DFT results

Within r2SCAN+rVV10, the (100) surface of InTe2Se (P21/m) is found to have a work function Φ of 5.18 eV.
Ga2MgGeN4 (I-42m) was studied in a calculation of effective masses (r2SCAN on HSE06's structure, without spin-orbit coupling), where its electron effective mass for density of states calculations equals 0.21 mₑ, its hole DOS mass equals 1.93 mₑ, its average hole effective mass equals 1.12 mₑ, its smallest vertical gap to the next band up among states near the conduction band edge equals 1.13 eV, its minimum directional electron effective mass equals 0.21 mₑ and its effective electron mass mn* in the direction of largest mass equals 0.22 mₑ.
A native O interstitial (O_{i}) in Al2Lu4O9 (P21/c) was studied in DFT-r2SCAN, where its Eb of one added O atom equals -0.67 eV, its partial atomic volume of a single added O atom equals 5.7 Å³ and its change in the cell's net magnetic moment due to a single oxygen interstitial equals 0.00 Bohr magnetons.
MoYN3 (C2/c) was studied in r2SCAN+rVV10, where its theoretical E_gap equals 2.35 eV.
the AlZnSr2 (001) surface (Amm2) was studied in DFT-r2SCAN (remark: on the first side of (001), with the saddle 0.51 eV below the gas), where its ΔE‡_diss from N2(g) (r²SCAN) equals 0.00 eV.
Within r2SCAN+rVV10, Sr7PbBi2O2 (I4/mmm) is found to have a theoretical minimum direct band gap of 0.48 eV.
Within DFT-r2SCAN, the Ga2CaS4 (111) surface (P21/c) is found to have a surface energy σ of 0.48 J/m2.
the Mg2CaN2 (0001) surface (P-3m1) was studied in DFT-r2SCAN, where its surface energy σ equals 0.95 J/m2.
Within DFT-PBEsol, the (310) surface of Hf4ZrN5 (I4/m) is found to have a work function Φ of 2.33 eV.
Within r2SCAN+U, SrZnNiP2O8 (P-1) is found to have a ρ_calc of 4.35 g/cc and a decomposition energy ΔEd (compound minus competing phases) of 3 meV atom⁻¹.
Within r2SCAN+rVV10, the Zn3RuSc2 (10-11) surface (R-3m) is found to have a surface energy σ of 1.81 J/m2.
Within DFT-r2SCAN, Cd2V2O7 (Fd-3m) is found to have a formation enthalpy of -2.06 eV per atom.
Ag2CdGeS4 (Pmn21) was studied in DD-r2SCANH with spin-orbit coupling, where its excess of the smallest direct bandgap over the fundamental bandgap at the DD-r2SCANH level equals 0.00 eV.
BiLiBr4 (P2/c) was studied in r2SCAN+rVV10, where its mean atomic volume equals 29.4 Å3/atom.
Within DFT-r2SCAN, the CdPtSc (021) surface (Cmcm) is found to have a surface energy σ of 1.22 J/m2.
the kagome Sn2Fe3 (0001) surface was studied in DFT-r2SCAN (remark: perhaps lowered by a distortion), where its surface energy σ equals 0.93 J/m2.
CaGe3 (I4/mmm) was studied in DFT-r2SCAN, where its magnetic moment equals 0.00 μ_B/atom.
The (10-1) surface of Sc3AgN (C2/c) was studied in DFT-r2SCAN, where its surface energy σ equals 1.68 J/m2.
Within DFT-r2SCAN, the Mo3Nb8RhO32 (100) surface (P1) (remark: may be polar) is found to have a surface energy σ of 0.89 J/m2.
Zn2TeSe (R3m) was studied in the study of doping limits (r2SCAN, against HSE06's band edges), where its n-type doping limit below the CBM equals -0.24 eV and its p-type pinning energy relative to the VBM equals -0.69 eV.
Within DD-r2SCANH with spin-orbit coupling, TlSrAsO4 (P212121) is found to have a theoretical E_gap of 5.66 eV.
Within DFT-r2SCAN, the B19 RhMo (100) surface (Pmma) is found to have a work function Φ of 4.67 eV.
Rb2SiP2 (Ibam) was studied in DFT-HSE06, where its theoretical minimum direct band gap equals 2.55 eV, its theoretical Eg (with SOC) equals 1.94 eV, its ρ_calc equals 2.89 g/cc and its decomposition energy ΔEd (compound minus competing phases) equals -125 meV atom⁻¹.
Hf6CN2 (P-31m) was studied in DFT-r2SCAN, where its formation enthalpy equals -1.16 eV per atom.
Within DFT-r2SCAN, CuBS2 (I-42d) is found to have a formation enthalpy of -0.45 eV per atom.
Ga3PdCa2 (Cm) was studied in DFT-r2SCAN, where its magnetic moment equals 0.00 μ_B/atom.
Within DFT-r2SCAN, NbZr4C4 (I4/m) is found to have a ρ_calc of 6.62 g/cc, a decomposition energy ΔEd (compound minus competing phases) of 64 meV atom⁻¹, a cohesive energy per atom of 7.48 eV per atom and a density of states at the Fermi energy of 0.48 per eV per atom.
V7ZrY8O32 (I-4) was studied in B3LYP, where its ρ_calc equals 4.71 g/cc and its decomposition energy ΔEd (compound minus competing phases) equals 100 meV atom⁻¹.
MoThSi2 (Pnma) was studied in r2SCAN+rVV10, where its magnetic moment equals 0.00 μ_B/atom.
the Co16Si15P (110) surface (Fm-3m) was studied in DFT-r2SCAN, where its surface energy σ equals 0.97 J/m2.
Within DFT-r2SCAN, a single beryllium impurity atom in BeNb48Si15 (P1) is found to have an enthalpy of solution of the dopant of -0.22 eV, a dopant solution energy at the solubility limit of 0.74 eV, a volume change per dopant atom of -4.1 Å³ and a binding energy of the impurity-vacancy pair of 0.03 eV.
Within DFT-r2SCAN, the (310) surface of LaRu4Sb12 (Im-3) is found to have a surface energy σ of 1.05 J/m2.